formula, symmetry, method, ΔE_f [eV/atom]
Mg2FeIrP2, Ibam, r2SCAN, -0.5
KTi2Cl6, C2/m, r2SCAN+U+rVV10, -2.0
C17H10F4N2, P-1, r2SCAN+rVV10, -0.3
RbOsO3, P63/mmc, r2SCAN, -1.4
Y3AgAl3, C2/m, r2SCAN, -0.5
SrYAuTe3, Cmcm, r2SCAN+rVV10, -1.4
Y2MgVO6, P21/c, r2SCAN+U, -3.4
Ni2AgZn9, P4/mmm, r2SCAN, -0.1
Ag6ClF5, C2/m, r2SCAN, -1.1
K2Au(HF2)F4, P-1, r2SCAN, -2.1
CuAu5Al4, Immm, r2SCAN, -0.3
Hf2Co3Ru, R-3m, r2SCAN, -0.3